Simulation summary

Within r²SCAN, rhombohedral Ti₂FeRhSb₂ in R3m, rhombohedral is found to have a shear modulus μ of 61.6 GPa, a modulus of elasticity of 158 GPa, a Poisson's ratio ν of 0.29, a density of 7.48 g/cm³, a bulk modulus of elasticity of 124 GPa and an elastic anisotropy (universal index) of 0.03. monoclinic Na₄BaSi₂Se₆ in C2, monoclinic was studied in r2SCAN+rVV10, where its shear modulus μ equals 17.2 GPa, its modulus of elasticity equals 42.7 GPa, its Poisson's ratio ν equals 0.24, its density equals 3.73 g/cm³, its bulk modulus of elasticity equals 27.6 GPa and its elastic anisotropy (universal index) equals 0.41. Within r²SCAN, Pt2CuAl in I4/mmm is found to have a shear modulus μ of 80.5 GPa, a modulus of elasticity of 215 GPa, a Poisson's ratio ν of 0.33, a density of 14.5 g/cm³, a bulk modulus of elasticity of 217 GPa and an elastic anisotropy (universal index) of 0.78. orthorhombic FrOCN in Ima2, orthorhombic was studied in r²SCAN, where its shear modulus μ equals 6.7 GPa, its modulus of elasticity equals 17.9 GPa, its Poisson's ratio ν equals 0.33, its density equals 4.84 g/cm³, its bulk modulus of elasticity equals 17.9 GPa and its elastic anisotropy (universal index) equals 0.13.